First-principles data

When a C vacancy with added 4 H near the interface of SiO2 on the polar faces of 4H-SiC (3.8 Å deep in 4H-SiC, interface 1, Si-face (0001) 4H-SiC/SiO2) is calculated with HSE06 (remark: one site in one model; this method missed its lab check), the isotropic Si-29 hyperfine coupling of the atom with the most spin (charge state +1) is -18.6 MHz.